[r2SCAN ΔSCF on r2SCAN+rVV10 geometries] Mo(110), with half a layer of O in threefold hollows (2×1), surface Mo atom (bonded to 2 O and 10 Mo, and to Cl of the adsorbate; 1.1 Å below the adsorbate-free surface's top heavy atom) beside intact adsorbed HfCp2Cl2, coverage 0.89 per nm² (remark: its lab check passed, but had no case like this): Mo 3d5/2 binding energy (referenced to the Fermi level, calibrated to one measured line) = 228.32 eV, Mo 3d5/2 BE shift from the substrate signal = 0.42 eV, ΔBE_initial(Mo 3d5/2) vs. substrate peak = 0.51 eV, Mo 3d5/2 XPS shift due to final-state effects, measured from the substrate's own peak = -0.09 eV
[r2SCAN + T-matrix and Boltzmann transport] IGZO (R3m, no. 160), Si_O, site: O, ordered, coordinated by 1 Zn + 3 In, charge +4, Si relaxed off the lattice site, akin to an interstitial adjacent to a vacancy, no free-carrier scattering, averaged over directions (remark: this method missed its lab check on dopants that give free carriers; the defect's scattering is probably a little low; rough, as it's largely extrapolated to long waves; the real, disordered material conducts heat much less well; rough, as an atom is too loosely held to be harmonic): phonon heat conductivity for 1 × 10²¹ defects per cubic centimeter at room temperature = 4.81 W/(m·K)
[r2SCAN with HSE06 band edges] zinc-blende ZnSe (F-43m), interstitial Mn (remark: a lower state may be missing; such peaks were too low in GaN): photoluminescence peak energy for radiative recombination of a valence-band hole with the defect in charge state +1 = 0.89 eV
[ωB97M-V/SMD//B3LYP-D4] silicon nitride wet-etch step in which aqueous F⁻ with NH4⁺ breaks the Si-N bond of the model cluster Si(NHSiH3)(NH2)2-NH2, 3 additional explicit water molecules, 1 M preassociated etchant, associative pathway (remark: this method missed its lab check; ωB97M-V's Si-N barriers are far below those from measured etch rates): gas-phase electronic term ΔE‡_gas of the Gibbs energy of activation at 25 °C = -46.8 kJ mol⁻¹, continuum solvation contribution to the Gibbs energy of activation at 25 °C = 25.9 kJ mol⁻¹, ZPE contribution to ΔG‡ at 25 °C = 8.1 kJ mol⁻¹, thermal contribution to the activation enthalpy (excluding zero-point energy) at 25 °C = 2.0 kJ mol⁻¹, entropy correction (-TΔS) to the Gibbs activation energy at 25 °C = 46.9 kJ mol⁻¹
[RPBE//r2SCAN+rVV10] (SH + H)/Ge(100)-(2×1) (one pair on each dimer, every SH on the same side of the row), etch step (*Ge)2(*GeH)Ge(SH) + HCl(g) → (*Ge)2(*GeH)GeCl + H2S(g) (HCl replacing SH), at the Ge whose 2.27 Å bond ruptures, initially bound to S at 2.27 Å and to Ge at 2.45, 2.46 and 2.51 Å, lateral cell area 1.28 nm² (remark: r2SCAN+rVV10 missed its lab check on barriers): reaction barrier measured from the adsorbed initial state = 0.97 eV, transition-state energy relative to the separated reactants = 0.95 eV, Ea,rev (from adsorbed products) = 1.08 eV
[r2SCAN+rVV10] Si0.5Ge0.5(100), with OH on each dimer's Si and H on its Ge, on alternate sides of the row, C atom (in C5H2F6O2; bonded to 3 F and C; one of 2 alike) of reacted hexafluoroacetylacetone (enol) (inserted into a surface Ge-Si bond), coverage 0.82 per nm² (remark: one random arrangement of the alloy; other products may be lower): shortest C–F bond length = 1.34 Å, longest C–F bond length = 1.35 Å, carbon–carbon bond length = 1.51 Å, height above the topmost non-hydrogen atom of the adsorbate-free surface = 2.5 Å
[r2SCAN+rVV10] planar-constrained hexagonal h-GaN with 8.33% of the cations replaced by Be and 8.33% by Hf, zero stress, one Ga40Be4Hf4N48 special quasirandom structure (SQS) (remark: not checked against measurements): a = 3.296 Å, unit-cell edge c = 4.747 Å
[HSE06] carbon (Fd-3m, no. 227), Be_C-As_C pair, lowest-energy configuration for each charge state: defect level E(0/-1) − Ev, hydrostatic strain with ΔV/V₀ = -1.5% = 2.184 eV, defect level E(0/-1) − Ev, hydrostatic strain with ΔV/V₀ = +1.5% = 2.087 eV, defect level (0/-1) above Ev with -2% biaxial strain in the (001) plane, in the energetically preferred orientation = 2.134 eV, defect level (0/-1) above Ev with +2% biaxial strain in the (001) plane, in the energetically preferred orientation = 1.797 eV, (0/-1) charge transition level above the VBM at -1% strain under uniaxial stress along [110], most favorable defect orientation = 2.173 eV, (0/-1) charge transition level above the VBM at +1% strain under uniaxial stress along [110], most favorable defect orientation = 2.097 eV
[HSE06 on r2SCAN+rVV10 geometries] gadolinium-doped Hf0.25Zr0.75O2, monoclinic P21/c polymorph, 6.25% cation-site substitution, 1.56% of O sites vacant as compensation, zero stress, one Zr23Hf7Gd2O63 special quasirandom structure (SQS) (remark: not checked against measurements): total energy difference with respect to the polar Pca2_1 polymorph = -56.4 meV per formula unit
[HSE06] nitrogen-vacancy–hydrogen complex near the interface of SiO2-capped polar GaN, depth 1.3 Å in the GaN, Ga-polar (0001) face against SiO2, interface 1 (remark: one site in one model; the defect moves or rebonds away from this site; includes a wider rearrangement of the stack; an unsure charge correction; its depth differs with its charge; not checked against measurements): energy to release H into an interstitial site 4.8 Å into GaN, Fermi level mid-gap in GaN = 0.57 eV
[HSE06+rVV10 on r2SCAN+rVV10 geometries] one Cs adatom on free-standing monolayer 1H-MoS2 with one Mo replaced by Nb (remark: not checked against measurements): permeation barrier across the sheet, referenced to the landing site = 14.86 eV
[DD-PBE0 on HSE06 geometries] gallium(III) nitride, In_Ga-F_N pair, charge +1, spin 1/2, about Cs symmetry, nucleus: Ga with 4 N at 1.93 to 1.97 Å, 5.52 Å from the atom with the most spin, mean of 2 alike (remark: this charge is never the stable one): ⁶⁹Ga quadrupolar coupling constant CQ = 8.53 MHz, Voronoi atomic spin population ρ = 0.003 electrons
[r2SCAN with a full core hole] a-In-Ga-O (cation ratio In:Ga = 1:5), O atom (of a hydroxyl; neighbours Ga at 1.87 Å (which has 5 O), In at 2.19 Å (5 O); H at 0.978 Å; 0.98 Å from the defect) at interstitial H (charge +1; as a hydroxyl; nearest metals Ga at 2.4 Å, Ga at 2.5 Å, In at 2.7 Å, Ga at 2.8 Å and Ga at 3.0 Å), broadening of 1 eV, energy axis shifted so the ZnO peak matches experiment (remark: not checked against measurements; a learned potential made the glass): oxygen K-edge photoabsorption cross section at peak 1 of 2 = 1.27 Mb, oxygen K-edge photoabsorption cross section at peak 2 of 2 = 1.49 Mb
[LDA] polar orthorhombic (Pca21) Hf0.5Zr0.5O2 with Al on 6.25% of the cation sites and Ta on 6.25% of the cation sites, (001) film at 0% biaxial strain, one quasi-random Hf14Zr14Al2Ta2O64 cell, single domain, axis 1 the long one and 3 along the polarization as counted from fluorite (remark: not checked against measurements): e33 = -1.67 C/m², e31 = -1.72 C/m², e32 = -1.64 C/m², e15 = -0.27 C/m², e24 = 0.77 C/m²
[RPBE] Ni3Sn4 (C2/m, no. 12), Ni3Sn4-type structure, axes b < c < a, β = 105°, in shear on (001) along [010], other stresses relaxed (remark: not checked against measurements): engineering shear strain γ at the ideal shear strength = 17.5 %
[HSE06] hafnium zirconate (Pc, no. 7), Rh_Hf, spin magnetic moments of 0 and 1 μB in charge states -1 and -2, respectively (remark: such values missed their lab check): reorganisation energy λ for q = -1, starting at the q = -2 equilibrium geometry = 1.41 eV, HR factor, q = -1, starting at the q = -2 geometry = 34, ħΩ (charge -1, -1/-2 configuration coordinate) = 37 meV, reorganisation energy λ for q = -2, starting at the q = -1 equilibrium geometry = 1.50 eV, HR factor, q = -2, starting at the q = -1 geometry = 43, ħΩ (charge -2, -1/-2 configuration coordinate) = 31 meV
[RPBE on rescaled r2SCAN geometries] added sulfur atom in amorphous TiSi, averaged over supercells, no ZPE correction (remark: not checked against measurements; a site's energy may be too low, if the glass itself settled; a most stable site has a host atom moved to another place, and a lower one may have been missed; a learned potential made the glass): absorption energy per atom at the most stable site relative to triplet-state S2 gas = -1.77 eV
[r2SCAN+rVV10] SiO2 (amorphous, 4.1 surface OH per nm²), surface O atom (bonded to Si, and to Sn of the adsorbate; 0.1 Å above the adsorbate-free surface's top heavy atom; one of 2 alike) beside the adsorbed product of the step O-H* + O-SnCl3* → (O)2SnCl2* + HCl (earlier: SnCl4 binds at O-H and loses Cl as HCl), 0.69 nm⁻² coverage (remark: one small patch, and a learned potential made the glass; the surface is metastable, as it has a lower form; the product may have lower forms): oxygen–silicon bond length = 1.61 Å, O–Sn bond length to the adsorbate = 1.93 Å
[LAK ΔSCF on r2SCAN geometries] m-HfO2(010) between Pt(111) electrodes, Hf atom (bonded to 5 O at 1.99 to 2.22 Å, 1 H at 2.31 Å and 1 Pt at 3.00 Å; bonded to the added H; 3.0 Å into the monoclinic HfO2(010) from the electrode's outer plane) at H on O's site (1.7 Å into the monoclinic HfO2(010) from the electrode's outer plane) in a stack (remark: atoms' shifts narrowly missed their lab check; one small model of the interface; the oxide's binding energies are probably too high): Fermi-referenced Hf 4f binding energy of the solid minus the vacuum-referenced value for HfF4 gas = -8.84 eV
[PBEsol on r2SCAN geometries] indium interstitial in amorphous Zr41Si11N48, inserted into the largest voids, then relaxed, average over sites (remark: the same calculation in r2SCAN missed its lab check; a learned potential made the glass; the glass settled further at some sites; other atoms move most in some hops; single hops understate the barrier to diffusion): Em of the easiest single hop = 0.80 eV, solution energy at the saddle point of the lowest-barrier hop, relative to bulk In = 1.99 eV
[PBEsol] polar Pca2₁ HfO2 containing Gd on 12.5% of cation sites together with compensating O-site vacancies on 3.12% of O sites, (111) epitaxial film, 0% biaxial strain, alloy modeled by one Hf28Gd4O62 SQS (remark: not checked against measurements): mean static k value at fixed strain = 23.8, static relative permittivity εr along the film normal at constant strain = 23.1, average ion-clamped dielectric constant ε∞ = 5.00, εaa(0) at fixed strain, a being the long axis = 20.7, εb at fixed strain (static) = 24.4, static k value along the polar c axis at fixed strain = 26.3
[PBEsol on r2SCAN geometries] V2AlC (P63/mmc), Sn migration by the interstitial mechanism (remark: not checked against measurements): in-plane migration barrier, (001) plane = 1.35 eV, upper-bound activation energy for migration in three dimensions = 8.00 eV, solution energy at the highest saddle point, relative to bulk Sn = 5.41 eV
[HSE06] O-vacancy defect near the interface between SiO2 and Ge(001), 0.4 Å into Ge from interface 2, 2-fold Ge-coordinated site (remark: one site in one model; a metastable level; this method missed its lab check): energy of the -1/-2 charge transition level above the valence-band maximum of germanium = 0.47 eV, Ec − E(-1/-2), Ge = 0.20 eV, defect level (-1/-2) above EV of a-SiO2 = 4.23 eV, separation between the amorphous SiO2 conduction-band edge and the -1/-2 trap level, EC − Et = 3.24 eV
[LDA] rock salt Al0.67Sc0.33N with As on 8.33% of the anion sites, zero stress, one Al32Sc16N44As4 special quasirandom structure (SQS) (remark: the same calculation in r2SCAN+rVV10 missed its lab check): energy difference from the wurtzite phase, E − E_wurtzite = 144.7 meV per formula unit
[HSE06 ΔSCF on r2SCAN geometries] aluminium nitride, Zn_Al-S_N pair, charge 0, atom: Al with 3 N at 1.86 Å and 1 S at 2.23 Å, 2.2 Å from the defect (remark: such values missed their lab check, which had only other elements): ΔBE(Al 2p) vs. defect-free bulk = 0.23 eV
[r²SCAN] Rh (Fm-3m), substitutional-interstitial Cl-O pair (Cl on the Rh site), supercell: 108 sites, separation: 2.30 Å, shared host neighbors: none, Rh neighbors of O: 3 (remark: not checked against measurements; the interaction reaches far, so further shells and periodic images may matter): Eb (positive if bound) = 0.983 eV
[detailed balance with unit sticking on RPBE//rev-vdW-DF2] cyclo[CH2CH2CH2CH2CH2CH2CHCH](ads) on Ir(100) (remark: the same calculation in rev-vdW-DF2 missed its lab check on binding energies): log10 of the desorption rate constant in s⁻¹ at 200 °C = 12.0, log10 of the desorption rate constant in s⁻¹ at 300 °C = 13.0, log10 of the desorption rate constant in s⁻¹ at 400 °C = 13.7
[r²SCAN] amorphous In-Ga oxide (In:Ga = 2:1), Ga atom (neighbours O at 1.85, 1.86 and 1.88 Å; H at 1.59 Å; nearest metal Ga at 3.04 Å; 1.59 Å from the defect) at an O vacancy with one H 2.7 Å away (charge 0; as H on metal; the missing O was bonded to 2 In and 2 Ga; the metals nearest to the vacant site are In at 1.9 Å, Ga at 2.1 Å, In at 2.2 Å, Ga at 2.5 Å and Ga at 3.6 Å) (remark: not checked against measurements; a learned potential made the glass; this method's Ga and In couplings were 30 to 70% too small in two measured radicals; the isotropic part lacks core polarization; this form is never the stable one in HSE06): isotropic ⁶⁹Ga hyperfine interaction A_iso = 57.8 MHz, ⁶⁹Ga hyperfine tensor principal component with the smallest absolute value = 48.4 MHz, ⁶⁹Ga hyperfine coupling Ayy (intermediate-magnitude principal value) = 48.8 MHz, ⁶⁹Ga hyperfine coupling Azz (largest-magnitude principal value) = 76.1 MHz
[rev-vdW-DF2] reaction Hf(CH3O)(MeCp)2(CH3)* + H* → Hf(CH3O)(MeCp)(CH3)* + MeCpH* on Si-terminated HfSi(210) (axes b < c < a), MeCpH: 1-methylcyclopentadiene (remark: this method missed its lab check; the path may rise further; only an estimate, as no saddle converged): activation barrier from reactants adsorbed at infinite separation = 1.65 eV
[r2SCAN+rVV10 with HSE06 band edges] 3R-molybdenum(IV) sulfide, Ba_Mo (remark: a further charge may be stable): highest stable charge state = 0.00 e, minimum stable charge state = -2 e
[r2SCAN+rVV10] a bilayer of GaSe-type In2SeTe (Se-In-In-Te from the bottom) in AbbA BaaB stacking, sites lettered from the bottom, anions in capitals (remark: not checked against measurements): valence band maximum with respect to the top-side vacuum level, at 0.15 of the Γ→K distance = -5.374 eV, layer 1 contribution to the VBM (layers counted from the bottom) = 60 %, layer 2 contribution to the VBM (layers counted from the bottom) = 40 %, energy of the conduction band bottom at the zone centre with the top-side vacuum level set to zero = -4.136 eV, layer-projected weight of the conduction band minimum (CBM) on layer 1 from the bottom = 35 %, layer-projected weight of the conduction band minimum (CBM) on layer 2 from the bottom = 65 %
[r2SCAN+rVV10] antipolar orthorhombic (Pbca) ZrO2 with Al on 6.25% of the cation sites and Ta on 6.25% of the cation sites, clamped to the polar phase's (001) plane at 0% biaxial strain, in its own lowest orientation, one quasi-random Zr28Al2Ta2O64 cell: volume/cation = 33.00 Å³, average in-plane normal stress, (σ1 + σ2)/2, tension positive = 0.4 GPa